Calculated properties

| formula | space group | case | theory | calculated band gap [eV] |
|---|---|---|---|---|
| MgHg3Se2Te2 | Cmm2 | - | B1WC | 0.67 |
| hexagonal MgZnGe | P63/mmc | - | DFT-LDA | 0.00 |
| InGaB4As6 | Cm | -3% uniaxial strain along [001] | PBE0 | 1.40 |
| rhombohedral Fe3Co2Al3 | R3m | at 3 GPa | PBEsol+DMFT | 0.00 |